Relaxed structures from a DFT study of Ni(CH2CHCH2)Cp adsorbed on Ni/Si-terminated NiSi(111) precovered with 5.2 Cl per nm²

They can include metastable forms and reference structures, such as a clean host or a free molecule. Learned potentials proposed many of the starting structures, and made any amorphous part.

A slab (C8Cl6H10Ni43Si48), relaxed in rev-vdW-DF2 with the first 51 atoms held:
115
Lattice="12.2077 0 0 -3.6401 9.4845 0 0 0 30" pbc="T T F"
Si 10.925 0.632 6
Si 5.643 3.794 6
Si 0.36 6.955 6
Ni 10.224 2.833 6.214
Ni 4.942 5.995 6.214
Ni -0.341 9.156 6.214
Si 5.426 0.475 6.349
Si 0.144 3.637 6.349
Si 7.069 6.798 6.349
Si 1.746 1.488 6.425
Si 8.671 4.65 6.425
Si 3.389 7.811 6.425
Ni 3.874 2.291 6.56
Ni -1.409 5.453 6.56
Ni 5.516 8.614 6.56
Si 8.455 1.331 6.774
Si 3.172 4.492 6.774
Si -2.11 7.654 6.774
Ni 6.365 2.25 7.511
Ni 1.083 5.412 7.511
Ni 8.008 8.573 7.511
Ni -0.119 1.743 7.78
Ni 6.806 4.905 7.78
Ni 1.523 8.066 7.78
Si 9.998 2.662 8.517
Si 4.716 5.824 8.517
Si -0.567 8.985 8.517
Ni 2.372 1.702 8.731
Ni 9.297 4.863 8.731
Ni 4.015 8.025 8.731
Si 6.102 0.357 8.942
Si 4.499 2.505 8.866
Si 0.82 3.518 8.942
Si -0.783 5.667 8.866
Si 7.745 6.68 8.942
Si 6.142 8.828 8.866
Ni 8.229 1.16 9.077
Ni 2.947 4.321 9.077
Ni -2.336 7.483 9.077
Si 0.603 0.2 9.291
Si 7.528 3.361 9.291
Si 2.246 6.522 9.291
Ni 10.721 1.119 10.028
Ni 5.438 4.28 10.028
Ni 0.156 7.441 10.028
Ni 4.236 0.612 10.296
Ni -1.046 3.773 10.296
Ni 5.879 6.934 10.296
Si 2.147 1.531 11.033
Si 9.072 4.692 11.033
Si 3.789 7.854 11.033
Ni 6.744 0.597 11.217
Ni 8.351 6.908 11.221
Ni 1.393 3.732 11.307
Si 8.867 1.421 11.388
Si 3.553 4.513 11.427
Si -0.102 5.553 11.367
Si -1.716 7.671 11.405
Si 6.792 8.725 11.413
Si 5.165 2.395 11.46
Ni -3.251 9.471 11.516
Ni 7.311 3.203 11.618
Ni 2.05 6.37 11.616
Si 1.369 8.567 11.728
Si -0.359 2.2 11.815
Si 6.597 5.389 11.772
Ni 4.479 6.309 12.633
Ni 9.685 3.145 12.744
Ni -0.789 9.39 12.656
Ni 3.233 2.591 12.848
Ni -1.961 5.76 12.786
Ni 4.949 8.929 12.846
Ni 0.504 5.54 13.517
Si 8.212 6.577 13.543
Ni 7.478 8.792 13.544
Si 6.613 0.416 13.564
Ni 5.723 2.541 13.687
Si 0.96 0.309 13.78
Ni 6.441 5.003 13.942
Ni 1.312 8.131 13.872
Si 9.395 1.197 13.999
Ni -0.589 1.889 14.003
Si 4.245 4.337 13.957
Si -0.877 7.387 13.971
Si 1.327 3.368 14.129
Si 2.579 6.056 14.064
Si 4.205 0.917 14.212
Si 5.886 7.281 14.224
Si 7.827 3.207 14.323
Si -1.108 4.151 14.31
H 8.986 5.564 15.32
Cl 2.272 7.272 15.895
Cl 10.4 1.085 15.991
Cl -1.455 7.657 15.992
C -1.57 4.419 16.149
C 9.274 5.031 16.232
Cl 3.803 0.878 16.252
H 6.557 1.207 16.304
Cl 1.685 3.432 16.272
Cl 5.566 7.306 16.31
H -0.817 5.125 16.541
Ni 7.671 3.818 16.608
H 10.737 3.487 16.719
H 4.881 3.309 16.769
C 6.724 2.011 17.013
C 5.815 3.107 17.281
H 7.879 6.303 17.263
C 8.604 5.491 17.359
H 8.608 1.351 18.039
C 7.787 2.057 17.964
C 6.374 3.867 18.321
H 9.014 5.324 18.356
C 7.594 3.21 18.745
H 5.963 4.781 18.741
H 8.252 3.555 19.538

A slab (C8Cl6H10Ni43Si48), relaxed in rev-vdW-DF2 with the first 51 atoms held:
115
Lattice="12.2077 0 0 -3.6401 9.4845 0 0 0 30" pbc="T T F"
Si 10.925 0.632 6
Si 5.643 3.794 6
Si 0.36 6.955 6
Ni 10.224 2.833 6.214
Ni 4.942 5.995 6.214
Ni -0.341 9.156 6.214
Si 5.426 0.475 6.349
Si 0.144 3.637 6.349
Si 7.069 6.798 6.349
Si 1.746 1.488 6.425
Si 8.671 4.65 6.425
Si 3.389 7.811 6.425
Ni 3.874 2.291 6.56
Ni -1.409 5.453 6.56
Ni 5.516 8.614 6.56
Si 8.455 1.331 6.774
Si 3.172 4.492 6.774
Si -2.11 7.654 6.774
Ni 6.365 2.25 7.511
Ni 1.083 5.412 7.511
Ni 8.008 8.573 7.511
Ni -0.119 1.743 7.78
Ni 6.806 4.905 7.78
Ni 1.523 8.066 7.78
Si 9.998 2.662 8.517
Si 4.716 5.824 8.517
Si -0.567 8.985 8.517
Ni 2.372 1.702 8.731
Ni 9.297 4.863 8.731
Ni 4.015 8.025 8.731
Si 6.102 0.357 8.942
Si 4.499 2.505 8.866
Si 0.82 3.518 8.942
Si -0.783 5.667 8.866
Si 7.745 6.68 8.942
Si 6.142 8.828 8.866
Ni 8.229 1.16 9.077
Ni 2.947 4.321 9.077
Ni -2.336 7.483 9.077
Si 0.603 0.2 9.291
Si 7.528 3.361 9.291
Si 2.246 6.522 9.291
Ni 10.721 1.119 10.028
Ni 5.438 4.28 10.028
Ni 0.156 7.441 10.028
Ni 4.236 0.612 10.296
Ni -1.046 3.773 10.296
Ni 5.879 6.934 10.296
Si 2.147 1.531 11.033
Si 9.072 4.692 11.033
Si 3.789 7.854 11.033
Ni 6.73 0.589 11.193
Ni 8.347 6.892 11.243
Ni 1.417 3.751 11.28
Si 8.869 1.376 11.423
Si 3.57 4.543 11.423
Si -0.129 5.559 11.397
Si -1.716 7.692 11.417
Si 6.804 8.715 11.45
Ni 0.389 0.003 11.537
Si 5.152 2.4 11.455
Ni 7.316 3.161 11.544
Ni 2.034 6.361 11.57
Si -0.329 2.218 11.784
Si 6.594 5.377 11.772
Si 1.352 8.568 11.756
Ni 9.722 3.124 12.75
Ni -0.831 9.436 12.717
Ni -1.987 5.787 12.836
Ni 4.402 6.286 12.766
Ni 3.28 2.646 12.861
Ni 4.921 8.952 12.852
Si 6.557 0.388 13.535
Si 1.235 3.424 13.645
Ni 0.476 5.647 13.566
Si 8.184 6.578 13.614
Ni 7.444 8.859 13.637
Ni 5.756 2.568 13.652
Si 0.911 0.341 13.824
Si 7.804 3.459 13.854
Ni 6.344 5.103 13.938
Ni 1.161 8.254 13.917
Ni -0.583 1.943 13.982
Si 2.516 6.38 13.996
Si -0.98 7.443 14.049
Si 9.524 1.1 14.088
Si 4.21 4.277 14.196
Si 4.184 1.023 14.275
Si 5.861 7.346 14.255
Si -1.101 4.199 14.355
Cl 2.261 7.51 15.912
Cl -1.655 7.763 16.076
Cl 8.653 0.997 16.232
H 8.879 3.532 16.163
C -1.345 4.436 16.24
Cl 3.876 1.053 16.343
Cl 3.672 4.357 16.261
H -1.553 5.516 16.352
Cl 5.708 7.173 16.351
H 7.947 8.964 16.597
H 0.84 1.749 16.713
H -0.379 4.262 16.741
C 9.724 3.684 16.846
C 11.596 0.198 17.413
C 0.138 1.39 17.462
Ni 10.231 1.836 17.555
C 9.403 3.556 18.204
H 8.37 3.347 18.494
C 10.817 0.08 18.635
C -0.252 2.071 18.655
H 6.492 8.751 18.861
H 0.117 3.043 18.978
H 10.032 4.01 18.974
C 11.053 1.219 19.411
H 10.607 1.459 20.373

A slab (C8Cl6H10Ni43Si48), relaxed in rev-vdW-DF2 with the first 51 atoms held:
115
Lattice="12.2077 0 0 -3.6401 9.4845 0 0 0 30" pbc="T T F"
Si 10.925 0.632 6
Si 5.643 3.794 6
Si 0.36 6.955 6
Ni 10.224 2.833 6.214
Ni 4.942 5.995 6.214
Ni -0.341 9.156 6.214
Si 5.426 0.475 6.349
Si 0.144 3.637 6.349
Si 7.069 6.798 6.349
Si 1.746 1.488 6.425
Si 8.671 4.65 6.425
Si 3.389 7.811 6.425
Ni 3.874 2.291 6.56
Ni -1.409 5.453 6.56
Ni 5.516 8.614 6.56
Si 8.455 1.331 6.774
Si 3.172 4.492 6.774
Si -2.11 7.654 6.774
Ni 6.365 2.25 7.511
Ni 1.083 5.412 7.511
Ni 8.008 8.573 7.511
Ni -0.119 1.743 7.78
Ni 6.806 4.905 7.78
Ni 1.523 8.066 7.78
Si 9.998 2.662 8.517
Si 4.716 5.824 8.517
Si -0.567 8.985 8.517
Ni 2.372 1.702 8.731
Ni 9.297 4.863 8.731
Ni 4.015 8.025 8.731
Si 6.102 0.357 8.942
Si 4.499 2.505 8.866
Si 0.82 3.518 8.942
Si -0.783 5.667 8.866
Si 7.745 6.68 8.942
Si 6.142 8.828 8.866
Ni 8.229 1.16 9.077
Ni 2.947 4.321 9.077
Ni -2.336 7.483 9.077
Si 0.603 0.2 9.291
Si 7.528 3.361 9.291
Si 2.246 6.522 9.291
Ni 10.721 1.119 10.028
Ni 5.438 4.28 10.028
Ni 0.156 7.441 10.028
Ni 4.236 0.612 10.296
Ni -1.046 3.773 10.296
Ni 5.879 6.934 10.296
Si 2.147 1.531 11.033
Si 9.072 4.692 11.033
Si 3.789 7.854 11.033
Ni 1.442 3.741 11.19
Ni 8.36 6.929 11.243
Ni 6.709 0.59 11.288
Si 8.853 1.39 11.423
Si 5.156 2.394 11.403
Si 3.57 4.527 11.412
Si -1.699 7.691 11.427
Si 6.796 8.728 11.395
Si -0.109 5.549 11.46
Ni 0.391 0.051 11.615
Ni 7.318 3.195 11.566
Ni 2.033 6.332 11.55
Si -0.308 2.248 11.769
Si 6.62 5.397 11.765
Si 1.318 8.541 11.759
Ni -0.823 9.475 12.63
Ni 4.435 6.249 12.722
Ni 3.295 2.619 12.846
Ni 9.716 3.094 12.8
Ni -1.995 5.737 12.834
Ni 4.951 8.947 12.843
Si 1.315 3.545 13.544
Ni 5.781 2.442 13.569
Si 8.187 6.578 13.58
Ni 7.39 8.764 13.574
Si 6.555 0.212 13.653
Ni 0.484 5.725 13.671
Ni -0.39 1.831 13.918
Ni 6.409 5.024 13.923
Si 2.551 6.584 13.882
Ni 1.079 8.225 13.928
Si 7.82 3.198 14.003
Si -1.071 7.493 14.001
Si 9.615 1.088 14.125
Si 4.272 4.232 14.102
Si -2.714 9.274 14.052
Si 4.196 0.967 14.239
Si -1.032 4.121 14.273
Si 5.805 7.291 14.266
Cl 0.725 1.028 15.929
Cl 7.55 4.269 15.965
Cl 9.243 1.207 16.224
Cl 3.683 4.329 16.18
C 4.027 1.008 16.308
Cl 5.408 7.328 16.326
H 3.267 1.794 16.413
Cl -1.195 4.319 16.359
H 5.925 2.22 16.68
C 5.403 1.271 16.79
H -0.859 8.636 16.77
C 0.105 9.136 16.83
C 5.98 0.06 17.233
C 1.313 8.54 17.256
H 3.383 9.4 17.505
H 1.439 7.502 17.559
Ni 4.418 0.662 18.497
H 4.043 2.947 19.34
H 2.171 1.174 19.387
C 2.925 0.505 19.819
C 4.679 2.174 19.785
H 5.688 2.489 20.055
H -1.076 9.007 20.122
C 4.106 1.033 20.395
H 4.69 0.434 21.099

A slab (C8Cl6H10Ni43Si48), relaxed in rev-vdW-DF2 with the first 51 atoms held:
115
Lattice="12.2077 0 0 -3.6401 9.4845 0 0 0 30" pbc="T T F"
Si 10.925 0.632 6
Si 5.643 3.794 6
Si 0.36 6.955 6
Ni 10.224 2.833 6.214
Ni 4.942 5.995 6.214
Ni -0.341 9.156 6.214
Si 5.426 0.475 6.349
Si 0.144 3.637 6.349
Si 7.069 6.798 6.349
Si 1.746 1.488 6.425
Si 8.671 4.65 6.425
Si 3.389 7.811 6.425
Ni 3.874 2.291 6.56
Ni -1.409 5.453 6.56
Ni 5.516 8.614 6.56
Si 8.455 1.331 6.774
Si 3.172 4.492 6.774
Si -2.11 7.654 6.774
Ni 6.365 2.25 7.511
Ni 1.083 5.412 7.511
Ni 8.008 8.573 7.511
Ni -0.119 1.743 7.78
Ni 6.806 4.905 7.78
Ni 1.523 8.066 7.78
Si 9.998 2.662 8.517
Si 4.716 5.824 8.517
Si -0.567 8.985 8.517
Ni 2.372 1.702 8.731
Ni 9.297 4.863 8.731
Ni 4.015 8.025 8.731
Si 6.102 0.357 8.942
Si 4.499 2.505 8.866
Si 0.82 3.518 8.942
Si -0.783 5.667 8.866
Si 7.745 6.68 8.942
Si 6.142 8.828 8.866
Ni 8.229 1.16 9.077
Ni 2.947 4.321 9.077
Ni -2.336 7.483 9.077
Si 0.603 0.2 9.291
Si 7.528 3.361 9.291
Si 2.246 6.522 9.291
Ni 10.721 1.119 10.028
Ni 5.438 4.28 10.028
Ni 0.156 7.441 10.028
Ni 4.236 0.612 10.296
Ni -1.046 3.773 10.296
Ni 5.879 6.934 10.296
Si 2.147 1.531 11.033
Si 9.072 4.692 11.033
Si 3.789 7.854 11.033
Ni 6.744 0.602 11.236
Ni 8.346 6.91 11.22
Ni 1.411 3.742 11.29
Si 8.868 1.426 11.399
Si 5.172 2.398 11.444
Si 3.565 4.545 11.413
Si -0.115 5.553 11.388
Si -1.72 7.676 11.402
Si 6.787 8.728 11.416
Ni 0.382 0 11.515
Ni 7.317 3.206 11.609
Ni 2.04 6.361 11.559
Si -0.366 2.215 11.809
Si 6.607 5.393 11.767
Si 1.361 8.566 11.755
Ni -0.811 9.414 12.643
Ni 9.698 3.157 12.748
Ni 3.289 2.649 12.822
Ni -1.967 5.779 12.811
Ni 4.432 6.262 12.764
Ni 4.943 8.928 12.857
Ni 0.506 5.634 13.548
Ni 7.456 8.798 13.55
Si 6.559 0.358 13.57
Si 8.222 6.587 13.563
Ni 5.748 2.505 13.673
Si 1.267 3.42 13.669
Si 0.943 0.241 13.782
Ni 6.49 4.96 13.915
Ni 1.16 8.252 13.921
Si 9.426 1.212 13.984
Ni -0.535 1.905 14.006
Si 2.539 6.39 13.989
Si -0.979 7.422 14.05
Si 4.28 4.273 14.138
Si 4.094 1.01 14.24
Si 5.903 7.259 14.239
Si -1.083 4.174 14.308
Si 7.808 3.119 14.452
H 8.937 5.412 15.457
Cl 10.588 1.077 15.947
Cl 2.229 7.499 15.928
Cl -1.554 7.637 16.086
Cl 3.352 1.093 16.202
C -1.469 4.393 16.164
Cl 3.759 4.405 16.201
C 9.322 4.866 16.324
Cl 5.674 7.332 16.328
H 5.54 1.982 16.476
H -0.776 5.174 16.524
H 7.85 0.567 16.582
H -1.255 3.473 16.724
Ni 7.88 3.48 16.769
C 7.591 1.407 17.222
C 6.352 2.154 17.166
C 8.683 5.191 17.519
H 7.875 5.927 17.522
C 6.356 3.109 18.209
C 8.355 1.909 18.294
H 5.574 3.831 18.424
H 9.19 5.022 18.471
H 9.344 1.577 18.595
C 7.61 2.983 18.88
H 7.933 3.583 19.726

A slab (C8Cl6H10Ni43Si48), relaxed in rev-vdW-DF2 with the first 51 atoms held:
115
Lattice="12.2077 0 0 -3.6401 9.4845 0 0 0 30" pbc="T T F"
Si 10.925 0.632 6
Si 5.643 3.794 6
Si 0.36 6.955 6
Ni 10.224 2.833 6.214
Ni 4.942 5.995 6.214
Ni -0.341 9.156 6.214
Si 5.426 0.475 6.349
Si 0.144 3.637 6.349
Si 7.069 6.798 6.349
Si 1.746 1.488 6.425
Si 8.671 4.65 6.425
Si 3.389 7.811 6.425
Ni 3.874 2.291 6.56
Ni -1.409 5.453 6.56
Ni 5.516 8.614 6.56
Si 8.455 1.331 6.774
Si 3.172 4.492 6.774
Si -2.11 7.654 6.774
Ni 6.365 2.25 7.511
Ni 1.083 5.412 7.511
Ni 8.008 8.573 7.511
Ni -0.119 1.743 7.78
Ni 6.806 4.905 7.78
Ni 1.523 8.066 7.78
Si 9.998 2.662 8.517
Si 4.716 5.824 8.517
Si -0.567 8.985 8.517
Ni 2.372 1.702 8.731
Ni 9.297 4.863 8.731
Ni 4.015 8.025 8.731
Si 6.102 0.357 8.942
Si 4.499 2.505 8.866
Si 0.82 3.518 8.942
Si -0.783 5.667 8.866
Si 7.745 6.68 8.942
Si 6.142 8.828 8.866
Ni 8.229 1.16 9.077
Ni 2.947 4.321 9.077
Ni -2.336 7.483 9.077
Si 0.603 0.2 9.291
Si 7.528 3.361 9.291
Si 2.246 6.522 9.291
Ni 10.721 1.119 10.028
Ni 5.438 4.28 10.028
Ni 0.156 7.441 10.028
Ni 4.236 0.612 10.296
Ni -1.046 3.773 10.296
Ni 5.879 6.934 10.296
Si 2.147 1.531 11.033
Si 9.072 4.692 11.033
Si 3.789 7.854 11.033
Ni 6.705 0.569 11.243
Ni 1.447 3.75 11.193
Ni 8.343 6.913 11.279
Si 8.85 1.369 11.418
Si 5.161 2.392 11.449
Si 3.587 4.537 11.423
Si -1.712 7.705 11.423
Si 6.797 8.72 11.398
Ni 7.315 3.164 11.537
Si -0.13 5.561 11.455
Ni 2.034 6.323 11.544
Ni 0.392 0.038 11.569
Si -0.29 2.245 11.756
Si 6.597 5.379 11.784
Si 1.311 8.538 11.773
Ni 9.735 3.113 12.717
Ni 4.441 6.285 12.749
Ni 4.939 8.947 12.836
Ni -0.881 9.446 12.767
Ni 3.279 2.628 12.852
Ni -2.001 5.807 12.86
Si 1.275 3.548 13.535
Si 6.543 0.254 13.615
Ni 5.802 2.534 13.636
Si 8.161 6.585 13.644
Ni 7.403 8.808 13.567
Ni 0.475 5.729 13.651
Si 7.836 3.499 13.824
Ni -0.483 1.933 13.918
Si 2.523 6.619 13.855
Ni 1.063 8.264 13.939
Si 0.874 0.061 13.997
Ni 6.344 5.104 13.98
Si 9.585 1.119 14.05
Si 4.243 4.261 14.087
Si -1.071 7.437 14.193
Si 4.22 1.022 14.255
Si -1.097 4.185 14.275
Si 5.826 7.36 14.355
Cl 0.619 1.189 15.914
Cl 8.914 1.437 16.079
Cl 3.377 4.158 16.232
H 3.6 6.695 16.172
C 5.586 7.596 16.241
Cl -1.406 4.214 16.343
Cl -1.612 7.518 16.258
Cl 4.065 0.849 16.351
H 5.38 8.676 16.355
H 6.31 2.638 16.583
H 7.772 4.907 16.699
H 6.553 7.419 16.74
C 4.449 6.844 16.851
C 6.323 3.355 17.401
C 7.073 4.546 17.45
Ni 4.959 4.993 17.552
C 4.137 6.712 18.21
H 3.105 6.503 18.505
C 5.549 3.234 18.627
C 6.688 5.224 18.646
H 4.865 2.42 18.854
H 7.059 6.195 18.97
H 4.771 7.162 18.978
C 5.788 4.371 19.404
H 5.347 4.608 20.369

A slab (C8Cl6H10Ni43Si48), relaxed in rev-vdW-DF2 with the first 51 atoms held:
115
Lattice="12.2077 0 0 -3.6401 9.4845 0 0 0 30" pbc="T T F"
Si 10.925 0.632 6
Si 5.643 3.794 6
Si 0.36 6.955 6
Ni 10.224 2.833 6.214
Ni 4.942 5.995 6.214
Ni -0.341 9.156 6.214
Si 5.426 0.475 6.349
Si 0.144 3.637 6.349
Si 7.069 6.798 6.349
Si 1.746 1.488 6.425
Si 8.671 4.65 6.425
Si 3.389 7.811 6.425
Ni 3.874 2.291 6.56
Ni -1.409 5.453 6.56
Ni 5.516 8.614 6.56
Si 8.455 1.331 6.774
Si 3.172 4.492 6.774
Si -2.11 7.654 6.774
Ni 6.365 2.25 7.511
Ni 1.083 5.412 7.511
Ni 8.008 8.573 7.511
Ni -0.119 1.743 7.78
Ni 6.806 4.905 7.78
Ni 1.523 8.066 7.78
Si 9.998 2.662 8.517
Si 4.716 5.824 8.517
Si -0.567 8.985 8.517
Ni 2.372 1.702 8.731
Ni 9.297 4.863 8.731
Ni 4.015 8.025 8.731
Si 6.102 0.357 8.942
Si 4.499 2.505 8.866
Si 0.82 3.518 8.942
Si -0.783 5.667 8.866
Si 7.745 6.68 8.942
Si 6.142 8.828 8.866
Ni 8.229 1.16 9.077
Ni 2.947 4.321 9.077
Ni -2.336 7.483 9.077
Si 0.603 0.2 9.291
Si 7.528 3.361 9.291
Si 2.246 6.522 9.291
Ni 10.721 1.119 10.028
Ni 5.438 4.28 10.028
Ni 0.156 7.441 10.028
Ni 4.236 0.612 10.296
Ni -1.046 3.773 10.296
Ni 5.879 6.934 10.296
Si 2.147 1.531 11.033
Si 9.072 4.692 11.033
Si 3.789 7.854 11.033
Ni 6.711 0.575 11.234
Ni 1.424 3.733 11.248
Ni 8.349 6.898 11.241
Si 8.865 1.36 11.426
Si 5.164 2.394 11.447
Si 3.58 4.517 11.43
Si -0.117 5.555 11.449
Si -1.702 7.684 11.423
Si 6.807 8.716 11.442
Ni 7.328 3.152 11.533
Ni 2.044 6.312 11.54
Ni -3.24 9.471 11.528
Si -0.308 2.211 11.778
Si 6.617 5.372 11.765
Si 1.341 8.534 11.758
Ni 9.726 3.119 12.713
Ni 4.437 6.275 12.721
Ni -0.834 9.441 12.715
Ni -1.996 5.808 12.836
Ni 4.939 8.963 12.836
Ni 3.29 2.642 12.857
Si 6.547 0.266 13.612
Ni 5.808 2.547 13.626
Si 1.247 3.445 13.633
Ni 0.503 5.694 13.645
Si 8.176 6.599 13.625
Ni 7.436 8.863 13.633
Si 0.898 0.349 13.809
Si 7.835 3.523 13.84
Ni 6.352 5.131 13.943
Si 2.541 6.638 13.859
Ni 1.084 8.276 13.931
Ni -0.571 1.977 13.968
Si 9.54 1.11 14.124
Si 4.259 4.264 14.143
Si -1.022 7.437 14.111
Si 4.226 1.04 14.261
Si -1.129 4.223 14.291
Si 5.826 7.375 14.278
Cl 8.744 1.341 16.081
Cl -1.732 7.691 16.104
Cl 3.575 4.439 16.152
Cl 4.026 0.988 16.346
Cl -1.605 4.294 16.317
Cl 5.489 7.389 16.343
H 1.441 1.78 16.446
H 8.067 9.399 16.782
C 0.692 1.756 17.232
C 11.901 0.772 17.422
C 0.643 2.649 18.353
H 1.299 3.503 18.505
C 11.197 1.08 18.642
H -0.647 8.651 18.616
H 10.363 0.512 19.045
Ni 0.981 0.746 19.098
C -0.456 2.27 19.19
H -2.789 7.534 19.309
C -1.198 9.007 19.491
H 3.551 1.386 19.66
C -2.422 8.396 19.869
C 2.735 0.785 20.065
H -0.772 2.773 20.1
H -2.79 8.489 20.895
H 2.457 0.997 21.102

A slab (C8Cl6H10Ni43Si48), relaxed in rev-vdW-DF2 with the first 51 atoms held:
115
Lattice="12.2077 0 0 -3.6401 9.4845 0 0 0 30" pbc="T T F"
Si 10.925 0.632 6
Si 5.643 3.794 6
Si 0.36 6.955 6
Ni 10.224 2.833 6.214
Ni 4.942 5.995 6.214
Ni -0.341 9.156 6.214
Si 5.426 0.475 6.349
Si 0.144 3.636 6.349
Si 7.069 6.798 6.349
Si 1.746 1.488 6.425
Si 8.671 4.65 6.425
Si 3.389 7.811 6.425
Ni 3.874 2.291 6.56
Ni -1.409 5.453 6.56
Ni 5.516 8.614 6.56
Si 8.455 1.331 6.774
Si 3.172 4.492 6.774
Si -2.11 7.654 6.774
Ni 6.365 2.25 7.511
Ni 1.083 5.412 7.511
Ni 8.008 8.573 7.511
Ni -0.119 1.743 7.78
Ni 6.806 4.904 7.78
Ni 1.523 8.066 7.78
Si 9.998 2.662 8.517
Si 4.716 5.824 8.517
Si -0.567 8.985 8.517
Ni 2.372 1.702 8.731
Ni 9.297 4.863 8.731
Ni 4.015 8.025 8.731
Si 6.102 0.357 8.942
Si 4.499 2.505 8.866
Si 0.82 3.518 8.942
Si -0.783 5.666 8.866
Si 7.745 6.68 8.942
Si 6.142 8.828 8.866
Ni 8.229 1.16 9.077
Ni 2.947 4.321 9.077
Ni -2.336 7.483 9.077
Si 0.603 0.2 9.291
Si 7.528 3.361 9.291
Si 2.246 6.522 9.291
Ni 10.721 1.118 10.028
Ni 5.438 4.28 10.028
Ni 0.156 7.442 10.028
Ni 4.236 0.612 10.296
Ni -1.046 3.773 10.296
Ni 5.879 6.934 10.296
Si 2.147 1.531 11.033
Si 9.072 4.692 11.033
Si 3.789 7.854 11.033
Ni 6.711 0.575 11.234
Ni 1.423 3.734 11.248
Ni 8.349 6.898 11.241
Si 8.864 1.36 11.426
Si 5.164 2.395 11.448
Si 3.579 4.518 11.43
Si -0.118 5.556 11.449
Si -1.702 7.684 11.423
Si 6.807 8.716 11.442
Ni 7.328 3.152 11.533
Ni 2.044 6.313 11.54
Ni -3.24 9.472 11.529
Si -0.309 2.211 11.778
Si 6.617 5.372 11.765
Si 1.34 8.534 11.758
Ni 9.725 3.118 12.712
Ni 4.436 6.275 12.722
Ni -0.834 9.441 12.715
Ni -1.996 5.809 12.835
Ni 4.938 8.963 12.836
Ni 3.29 2.642 12.857
Si 6.546 0.267 13.612
Ni 5.807 2.547 13.626
Si 1.247 3.446 13.633
Ni 0.502 5.694 13.645
Si 8.176 6.6 13.626
Ni 7.437 8.864 13.633
Si 0.899 0.35 13.811
Si 7.834 3.523 13.84
Ni 6.351 5.132 13.943
Si 2.54 6.637 13.859
Ni 1.083 8.277 13.931
Ni -0.572 1.977 13.969
Si 9.54 1.11 14.125
Si 4.258 4.264 14.144
Si -1.022 7.438 14.112
Si 4.224 1.04 14.26
Si -1.131 4.223 14.29
Si 5.827 7.376 14.278
Cl 8.742 1.34 16.081
Cl -1.727 7.689 16.107
Cl 3.576 4.438 16.154
Cl 4.02 0.987 16.345
Cl -1.616 4.298 16.314
Cl 5.489 7.389 16.343
H 1.446 1.848 16.47
H 8.123 9.408 16.768
C 0.686 1.798 17.244
C -0.288 0.785 17.412
C 0.587 2.691 18.366
H 1.21 3.567 18.527
C 11.193 1.064 18.624
H -0.683 8.659 18.646
H 10.373 0.467 19.015
Ni 0.981 0.802 19.111
C -0.513 2.275 19.182
H 3.576 1.444 19.539
H -2.808 7.609 19.486
C -1.197 9.071 19.519
C 2.77 0.877 20.008
C -2.411 8.498 19.979
H -0.863 2.764 20.087
H 2.535 1.15 21.042
H -2.738 8.656 21.011

A slab (C8Cl6H10Ni43Si48), relaxed in rev-vdW-DF2 with the first 51 atoms held:
115
Lattice="12.2077 0 0 -3.6401 9.4845 0 0 0 30" pbc="T T F"
Si 10.925 0.632 6
Si 5.643 3.794 6
Si 0.36 6.955 6
Ni 10.224 2.833 6.214
Ni 4.942 5.995 6.214
Ni -0.341 9.156 6.214
Si 5.426 0.475 6.349
Si 0.144 3.637 6.349
Si 7.069 6.798 6.349
Si 1.746 1.488 6.425
Si 8.671 4.65 6.425
Si 3.389 7.811 6.425
Ni 3.874 2.291 6.56
Ni -1.409 5.453 6.56
Ni 5.516 8.614 6.56
Si 8.455 1.331 6.774
Si 3.172 4.492 6.774
Si -2.11 7.654 6.774
Ni 6.365 2.25 7.511
Ni 1.083 5.412 7.511
Ni 8.008 8.573 7.511
Ni -0.119 1.743 7.78
Ni 6.806 4.905 7.78
Ni 1.523 8.066 7.78
Si 9.998 2.662 8.517
Si 4.716 5.824 8.517
Si -0.567 8.985 8.517
Ni 2.372 1.702 8.731
Ni 9.297 4.863 8.731
Ni 4.015 8.025 8.731
Si 6.102 0.357 8.942
Si 4.499 2.505 8.866
Si 0.82 3.518 8.942
Si -0.783 5.667 8.866
Si 7.745 6.68 8.942
Si 6.142 8.828 8.866
Ni 8.229 1.16 9.077
Ni 2.947 4.321 9.077
Ni -2.336 7.483 9.077
Si 0.603 0.2 9.291
Si 7.528 3.361 9.291
Si 2.246 6.522 9.291
Ni 10.721 1.119 10.028
Ni 5.438 4.28 10.028
Ni 0.156 7.441 10.028
Ni 4.236 0.612 10.296
Ni -1.046 3.773 10.296
Ni 5.879 6.934 10.296
Si 2.147 1.531 11.033
Si 9.072 4.692 11.033
Si 3.789 7.854 11.033
Ni 1.447 3.745 11.21
Ni 8.362 6.919 11.209
Ni 6.703 0.59 11.265
Si 8.846 1.393 11.412
Si 5.15 2.399 11.421
Si -0.129 5.558 11.445
Si -1.708 7.702 11.421
Si 6.789 8.724 11.4
Si 3.593 4.516 11.473
Ni 2.036 6.325 11.547
Ni 0.386 0.034 11.56
Ni 7.312 3.204 11.559
Si -0.311 2.241 11.766
Si 6.598 5.399 11.785
Si 1.312 8.542 11.762
Ni 4.443 6.285 12.687
Ni 9.691 3.123 12.761
Ni 4.934 8.976 12.834
Ni -0.862 9.432 12.76
Ni 3.291 2.627 12.862
Ni -2.009 5.795 12.852
Si 8.201 6.7 13.533
Si 6.528 0.238 13.626
Ni 5.776 2.475 13.585
Si 1.288 3.506 13.556
Ni 0.485 5.692 13.629
Ni 7.377 8.859 13.573
Ni -0.505 1.907 13.918
Ni 6.328 5.077 13.946
Si 2.558 6.497 13.872
Ni 1.113 8.197 13.915
Si 0.882 0.061 13.969
Si 7.804 3.291 13.957
Si 9.52 1.133 14.127
Si 5.818 7.33 14.241
Si -1.043 7.42 14.166
Si 4.184 1.001 14.305
Si -1.088 4.164 14.265
Si 4.219 4.112 14.461
Cl 7.735 4.566 15.804
Cl 0.537 1.105 15.935
C 3.939 0.839 16.181
Cl 8.957 1.261 16.174
H 6.048 2.655 16.197
Cl -1.551 7.452 16.238
H 2.917 0.478 16.34
Cl -1.302 4.121 16.342
H 1.147 5.034 16.274
Cl 5.753 7.487 16.328
H 3.23 6.745 16.515
H 0.95 9.467 16.465
Ni 3.759 3.921 16.708
C 5.377 2.777 17.047
C 1.942 4.957 17.007
C 4.239 1.964 17.122
C 3.059 5.864 17.128
H 5.84 3.195 17.944
C 2.05 3.996 18.031
H 3.78 1.818 18.105
H 1.375 3.161 18.2
C 3.838 5.47 18.245
H 4.754 5.941 18.588
C 3.237 4.301 18.782
H 3.627 3.715 19.612
